{"formula": "GaY2Ag", "sg": "Fm-3m", "xc": "AM05", "near-Fermi-level density of states (DOS, window half-width ≈ 0.2 eV) [states/eV per atom]": 0.835, "average electron speed at the Fermi level [10⁵ m/s]": 2.398}
{"formula": "Au1 Fe1 Pd2", "sg": "P4/mmm", "xc": "DFT-HSE06", "remark": "doubtful: it relaxed to a cell whose proportions differ from the given one's by over 8%", "near-Fermi-level density of states (DOS, window half-width ≈ 0.2 eV) [states/eV per atom]": 0.294, "spin polarization around the Fermi energy [%]": -32.59, "Hill-averaged shear modulus GH [GPa]": 42.69, "aggregate Young's modulus Y (VRH) [GPa]": 117.5, "elastic stiffness constant C11 [GPa]": 209.9, "elastic stiffness constant C12 [GPa]": 119.7}
{"formula": "N1 Zr2", "sg": "R-3m", "xc": "BLYP", "near-Fermi-level density of states (DOS, window half-width ≈ 0.2 eV) [states/eV per atom]": 0.777, "average electron speed at the Fermi level [10⁵ m/s]": 3.602}
{"formula": "Au2 Cd3 Ir1", "sg": "P4/mmm", "case": "at the lattice parameters of Mg3IrAu2", "xc": "r2SCAN+rVV10+SOC", "near-Fermi-level density of states (DOS, window half-width ≈ 0.2 eV) [states/eV per atom]": 0.263}
{"formula": "Cu1 In1", "sg": "P6_3/mmc", "xc": "DFT-r2SCAN", "near-Fermi-level density of states (DOS, window half-width ≈ 0.2 eV) [states/eV per atom]": 0.431, "average electron speed at the Fermi level [10⁵ m/s]": 10.37}
{"formula": "Fe1 O1 Pd1 Te1", "sg": "P4/nmm", "case": "pressurized to 4.5 GPa", "xc": "DFT-PBEsol", "near-Fermi-level density of states (DOS, window half-width ≈ 0.2 eV) [states/eV per atom]": 0.785, "spin polarization around the Fermi energy [%]": -39.87, "largest atomic spin magnetic moment [μB]": 2.629}
{"formula": "Pt2AuAg3", "sg": "P4/mmm", "case": "at 3 GPa", "xc": "r2SCAN+SOC", "near-Fermi-level density of states (DOS, window half-width ≈ 0.2 eV) [states/eV per atom]": 0.441}
{"formula": "Hf2 Ta1 Zr1", "sg": "Fm-3m", "xc": "optB88-vdW", "near-Fermi-level density of states (DOS, window half-width ≈ 0.2 eV) [states/eV per atom]": 1.791, "average electron speed at the Fermi level [10⁵ m/s]": 3.746}
{"formula": "O6 P1 Pb1 Pt1", "sg": "P312", "case": "at the lattice parameters of PtPbAsO6", "xc": "optB88-vdW", "near-Fermi-level density of states (DOS, window half-width ≈ 0.2 eV) [states/eV per atom]": 0.765}
{"formula": "HfNbFe", "sg": "Imma", "case": "on the lattice of TaNbFe", "xc": "LAK", "near-Fermi-level density of states (DOS, window half-width ≈ 0.2 eV) [states/eV per atom]": 0.707}
{"formula": "Au3Cu2", "sg": "Immm", "xc": "HSE12", "near-Fermi-level density of states (DOS, window half-width ≈ 0.2 eV) [states/eV per atom]": 0.208}
{"formula": "Se1 Sn1 Te1", "sg": "P-3m1", "xc": "rVV10", "remark": "doubtful", "near-Fermi-level density of states (DOS, window half-width ≈ 0.2 eV) [states/eV per atom]": 0.720}
{"formula": "V2CGe MAX phase", "case": "shear strain of +2.25% between the [1-100] and [11-20] directions", "xc": "DFT-HSE06", "near-Fermi-level density of states (DOS, window half-width ≈ 0.2 eV) [states/eV per atom]": 0.409}
{"formula": "B2 Ga1 N1 Sb2", "sg": "P3m1", "xc": "DFT-HSE06", "near-Fermi-level density of states (DOS, window half-width ≈ 0.2 eV) [states/eV per atom]": 0.064}
{"formula": "Au1 C1 Sc2 Ti1", "sg": "P4/mmm", "case": "pressurized to 4 GPa", "xc": "DFT-HSE06", "near-Fermi-level density of states (DOS, window half-width ≈ 0.2 eV) [states/eV per atom]": 0.404}
{"formula": "As1 Au1 C2 Mo4", "sg": "P-6m2", "xc": "DFT-r2SCAN", "near-Fermi-level density of states (DOS, window half-width ≈ 0.2 eV) [states/eV per atom]": 0.588}
{"formula": "Sb1 Te1 Zn2", "sg": "P-6m2", "xc": "r2SCAN+SOC", "near-Fermi-level density of states (DOS, window half-width ≈ 0.2 eV) [states/eV per atom]": 0.345}
{"formula": "B3 Mo1", "sg": "R-3m", "case": "under biaxial strain of +2.4% in the (0001) plane", "xc": "LDA (VWN)", "near-Fermi-level density of states (DOS, window half-width ≈ 0.2 eV) [states/eV per atom]": 0.120}
{"formula": "LaZrPd2Sb2", "sg": "P-3m1", "xc": "DFT-PBEsol", "near-Fermi-level density of states (DOS, window half-width ≈ 0.2 eV) [states/eV per atom]": 0.543, "Hill-averaged shear modulus GH [GPa]": 39.85, "aggregate Young's modulus Y (VRH) [GPa]": 106.0, "elastic stiffness constant C11 [GPa]": 197.7, "elastic stiffness constant C12 [GPa]": 86.30, "elastic stiffness constant C13 [GPa]": 69.92}
{"formula": "As1 Ga1 In4 Sb4", "sg": "R3m", "xc": "DFT-PBEsol", "near-Fermi-level density of states (DOS, window half-width ≈ 0.2 eV) [states/eV per atom]": 0.051}
{"formula": "L12 TiRh3", "case": "uniaxial ε_[111] = +3%, ε⊥ = 0", "xc": "DFT-PBEsol", "near-Fermi-level density of states (DOS, window half-width ≈ 0.2 eV) [states/eV per atom]": 0.956, "average electron speed at the Fermi level [10⁵ m/s]": 3.927, "strain-induced change in total energy [meV/atom]": 18.43, "σ (uniaxial, tension positive) [GPa]": 13.68}
{"formula": "Fe2 Mn1 Pt3", "sg": "P2/m", "case": "at the lattice parameters of MnFe2Ni3", "xc": "rVV10+SOC", "remark": "doubtful", "near-Fermi-level density of states (DOS, window half-width ≈ 0.2 eV) [states/eV per atom]": 1.223, "largest atomic spin magnetic moment [μB]": 1.147, "maximum absolute local orbital moment [μB]": 0.063}
{"formula": "Bi2 Ca1", "sg": "Cmcm", "xc": "DFT (LDA)", "near-Fermi-level density of states (DOS, window half-width ≈ 0.2 eV) [states/eV per atom]": 0.349}
{"formula": "Al1 In1 Zn1 Zr1", "sg": "Pmmm", "xc": "r2SCAN+SOC", "near-Fermi-level density of states (DOS, window half-width ≈ 0.2 eV) [states/eV per atom]": 0.242, "average electron speed at the Fermi level [10⁵ m/s]": 8.493}
{"formula": "Co1 In1 Si1", "sg": "P2_1/m", "case": "under biaxial strain of +3% in the (010) plane", "xc": "DFT-PBEsol", "near-Fermi-level density of states (DOS, window half-width ≈ 0.2 eV) [states/eV per atom]": 0.538, "strain-induced change in total energy [meV/atom]": 17.26, "average of the two in-plane principal stresses (tension taken as positive) [GPa]": 5.650}
{"formula": "Mo2 Ta3", "sg": "I4/mmm", "xc": "DFT-r2SCAN", "near-Fermi-level density of states (DOS, window half-width ≈ 0.2 eV) [states/eV per atom]": 0.858}
{"formula": "Pd1 Si3 Sr1", "sg": "I4mm", "xc": "rev-vdW-DF2", "near-Fermi-level density of states (DOS, window half-width ≈ 0.2 eV) [states/eV per atom]": 0.334}
{"formula": "S1 Zr2", "sg": "P6_3/mmc", "xc": "r2SCAN+rVV10", "near-Fermi-level density of states (DOS, window half-width ≈ 0.2 eV) [states/eV per atom]": 0.384}
{"formula": "β-WB", "sg": "Cmcm", "xc": "DFT (LDA)", "near-Fermi-level density of states (DOS, window half-width ≈ 0.2 eV) [states/eV per atom]": 0.401, "average electron speed at the Fermi level [10⁵ m/s]": 6.623}
{"formula": "Mn2 Mo1 Si1", "sg": "Fm-3m", "xc": "r2SCAN+rVV10", "near-Fermi-level density of states (DOS, window half-width ≈ 0.2 eV) [states/eV per atom]": 0.482, "average electron speed at the Fermi level [10⁵ m/s]": 2.192}
{"formula": "Au2 La1 Sn2", "sg": "I4/mmm", "case": "at the lattice parameters of LaAu2Ge2", "xc": "WC", "near-Fermi-level density of states (DOS, window half-width ≈ 0.2 eV) [states/eV per atom]": 0.277}
{"formula": "B19 MoPt", "case": "under biaxial strain of -1.6% in the (010) plane", "xc": "MS-PBEl", "near-Fermi-level density of states (DOS, window half-width ≈ 0.2 eV) [states/eV per atom]": 0.689, "average electron speed at the Fermi level [10⁵ m/s]": 3.758, "strain-induced change in total energy [meV/atom]": 16.72, "average of the two in-plane principal stresses (tension taken as positive) [GPa]": -10.93}